In$_{4}$MnMgSe$_{8}$ (R3m, #160), (10$\bar{1}$1) slab, terminated by a half layer of In, with Mg beneath by r2SCAN+rVV10 -> work function 5.34 eV
Mo8P5 (Pm), (001) surface, ending in Mo over MoP by DFT (r2SCAN) -> work function 4.55 eV
Zn$_{3}$AuSr (I4mm, #107), (001) slab, Zn-terminated, with 2 Zn beneath by DFT (r2SCAN) -> work function 4.15 eV
TbAg2Si2 (I4/mmm), (101) surface, ending in half a plane of Tb over Ag by DFT (r2SCAN) -> work function 2.85 eV
LaPd2Ga3 (P6/mmm), (0001) surface, ending in LaPd2 over 3 Ga by DFT (r2SCAN) -> work function 3.46 eV
Ga$_{8}$Ge (Fmmm, #69), (011) slab, Ga$_{2}$Ge-terminated, with 3 Ga beneath by DFT (r2SCAN) -> work function 4.34 eV
CoMo$_{2}$B$_{2}$ (Immm, #71), (001) slab, Mo-terminated, with Mo beneath by DFT (r2SCAN) -> work function 4.53 eV
Sr2PtIrO6 (C2/m), (110) surface, ending in Pt over O by DFT (r2SCAN) -> work function 4.69 eV
Mn$_{2}$ZnS$_{4}$ (Fd$\bar{3}$m, #227), (110) slab, terminated by a half layer of S, with Mn beneath by DFT (r2SCAN) -> work function 5.06 eV
SrNiGe (Pnma), (101) surface, ending in Sr over Ge by DFT (r2SCAN) -> work function 2.25 eV
Ag$_{2}$BaAs$_{2}$ (I4/mmm, #139), (001) slab, terminated by a half layer of Ba, with As beneath by DFT (r2SCAN) -> work function 2.29 eV
In$_{4}$IrSr (Pmma, #51), (100) slab, In-terminated, with In and SrIrIn beneath by DFT (r2SCAN) -> work function 4.23 eV
InTaS2 (P-6m2), (10-12) surface, ending in half a plane of S over In by DFT (r2SCAN) -> work function 4.83 eV
Pd$_{4}$LaSr (F$\bar{4}$3m, #216), (110) slab, SrLaPd$_{2}$-terminated, with 2 Pd beneath by DFT (r2SCAN) -> work function 2.64 eV
Al$_{3}$Au$_{2}$PtZrHf$_{2}$ (Amm2, #38), (010) slab, terminated by a half layer of Al, with ZrPtAl beneath by DFT (r2SCAN) -> work function 4.06 eV
Rh$_{3}$ZrB (Pm$\bar{3}$m, #221), (111) slab, ZrRh$_{3}$-terminated, with B beneath by DFT (r2SCAN) -> work function 5.08 eV
ternary skutterudite Rh2Ge3Se3 (R-3), (10-11) surface, ending in half a plane of Ge2Se2 over GeSe2, Ge, 4 Rh, Ge, GeSe2, Ge2Se2 and GeSe2 by DFT (r2SCAN) -> work function 5.06 eV
LaAlGe (lanthanum aluminum germanide) (I4$_{1}$md, #109), (001) slab, Ge-terminated, with La beneath by DFT (r2SCAN) -> work function 4.63 eV
Fe$_{6}$Ge$_{2}$B (P$\bar{6}$2m, #189), (11$\bar{2}$0) slab, Fe-terminated, with 2 Fe and Ge$_{2}$B beneath by DFT (r2SCAN) -> work function 4.44 eV
Cu2MnIn (Fm-3m), (111) surface, ending in half a plane of In over Cu by DFT (r2SCAN) -> work function 4.51 eV
Ti3Pd5 (P4/mmm), (100) surface, ending in TiPd3 over Ti2Pd2 by DFT (r2SCAN) -> work function 4.18 eV
YZr3Ir2 (Pmc21), (011) surface, ending in half a plane of YZrIr over Zr by DFT (r2SCAN) -> work function 3.24 eV
Al$_{7}$Ni$_{3}$ (Im$\bar{3}$m, #229), (110) slab, Ni-terminated, with Al beneath by DFT (r2SCAN) -> work function 4.42 eV
Sc$_{6}$CN$_{2}$ (C2/m, #12), (001) slab, Sc-terminated, with N, Sc, Sc and C beneath by DFT (r2SCAN) -> work function 3.20 eV